Simulation summary

According to r²SCAN+rVV10, methoxo(methyl)bis(methylcyclopentadienyl)hafnium adsorbed on a full inhibitor layer of butanethiol (bound by BuSH → C4H9S* + ½ H2; 5.7 per nm²) on clean Ru(0001) surface (1.57 nm² surface unit cell) (remark: not checked against measurements) has a molecular adsorption energy (negative if bound) of -0.59 eV. At the optB88-vdW//r²SCAN+rVV10 level, (cyclopentadienyl)tris(dimethylamido)hafnium adsorbed on a full inhibitor layer of acetic acid (bound by AcOH + OH* → C2H3O2* + H2O; 3.4 per nm²) on amorphous SiO2 with 4.1 OH/nm² (1.45 nm² surface unit cell) (remark: not checked against measurements; one patch of a glass that a learned potential made; the slab has a lower form) shows a molecular adsorption energy (negative if bound) of -1.02 eV. According to rev-vdW-DF2//r²SCAN+rVV10, dichlorobis(cyclopentadienyl)hafnium adsorbed on a full inhibitor layer of acetic acid (bound by AcOH → C2H3O2* + ½ H2; 7.4 per nm²) on bare W(110) (1.48 nm² cell) (remark: not checked against measurements) has a molecular adsorption energy (negative if bound) of -0.46 eV. At the optB88-vdW//r²SCAN+rVV10 level, dichlorobis(cyclopentadienyl)hafnium adsorbed on β-phase Si3N4(0001) covered by 6.0 OH and 6.0 NH per nm² (1.50 nm² surface unit cell) (remark: not checked against measurements; the slab has a lower form) shows a molecular adsorption energy (negative if bound) of -0.89 eV. At the rev-vdW-DF2//r²SCAN+rVV10 level, MoO2Cl2 adsorbed on a full inhibitor layer of 1,3-dimethylimidazol-2-ylidene (bound by IMe → C5H7N2* + ½ H2; 2.6 per nm²) on clean Mo(110) surface (1.54 nm² surface unit cell) (remark: not checked against measurements; the inhibitors move aside, over an unknown barrier) shows a molecular adsorption energy (negative if bound) of -1.46 eV. According to optB88-vdW//r²SCAN+rVV10, bis(tert-butylimido)bis(dimethylamido)molybdenum adsorbed on a full inhibitor layer of trimethoxy(propyl)silane (bound by Si(nPr)(OMe)3 → SiC5H13O2* + CH3O*; 1.7 per nm²), less one molecule per cell, on bare TiN(100) (1.78 nm² cell) (remark: not checked against measurements) has a molecular adsorption energy (negative if bound) of -0.91 eV. According to rev-vdW-DF2//r²SCAN+rVV10, bis(cyclopentadienyl)ruthenium adsorbed on a full inhibitor layer of acetic acid (bound by AcOH → C2H3O2* + ½ H2; 6.7 per nm²), less one molecule per cell, on clean Cu(111) surface (1.48 nm² surface unit cell) (remark: not checked against measurements) has a molecular adsorption energy (negative if bound) of -0.50 eV. According to rev-vdW-DF2//r²SCAN+rVV10, dicarbonyl(methylcyclopentadienyl)(nitrosyl)molybdenum adsorbed on a full inhibitor layer of (dimethylamino)trimethylsilane (bound by SiMe3(NMe2) + H* → SiC3H9* + C2H7N; 2.7 per nm²), less one molecule per cell, on amorphous Al2O3 with 7.2 OH/nm² (1.11 nm² surface unit cell) (remark: not checked against measurements; one patch of a glass that a learned potential made; the slab has a lower form) has a molecular adsorption energy (negative if bound) of -0.67 eV.